DFT results

Calculations on hexagonal HfAuAl (space group P6̄m2) with RPA@r2SCAN yield a structural energy difference relative to the F4̄3m form of -11.28 meV atom⁻¹.
Calculations on TiPtSi (space group P-62m) with TPSS yield a structural energy difference relative to the F4̄3m form of -114.9 meV atom⁻¹.
Calculations on tetragonal AuInSn (space group P4₂/mmc) with HSE06 (remark: doubtful: it includes the strain energy of another functional's geometry) yield a structural energy difference relative to the F4̄3m form of 4.20 meV atom⁻¹.
With HSEsol, we obtain for ZrNiCuAl (space group P-3m1) (remark: doubtful: it includes the strain energy of another functional's geometry) a structural energy difference relative to the F4̄3m form of 14.75 meV atom⁻¹.
Calculations on rhombohedral AgAuSn (space group R3̄m) with WC (remark: doubtful: it includes the strain energy of another functional's geometry) yield a structural energy difference relative to the F4̄3m form of 12.27 meV atom⁻¹.
Calculations on hexagonal ZrAuGa (space group P6₃mc) with sX-LDA (remark: doubtful: it includes the strain energy of another functional's geometry) yield a structural energy difference relative to the F4̄3m form of -89.86 meV atom⁻¹.
Calculations on orthorhombic HfAuIn (space group Cmcm) with optB86b-vdW (remark: doubtful: it includes the strain energy of another functional's geometry) yield a structural energy difference relative to the F4̄3m form of 46.36 meV atom⁻¹.
Calculations on orthorhombic ZrAuIn (space group Cmcm) with optB88-vdW (remark: doubtful: it includes the strain energy of another functional's geometry) yield a structural energy difference relative to the F4̄3m form of 68.59 meV atom⁻¹.
With HSE06, we obtain for CuInSn (space group P4/nmm) (remark: doubtful: it includes the strain energy of another functional's geometry) a structural energy difference relative to the F4̄3m form of 12.55 meV atom⁻¹.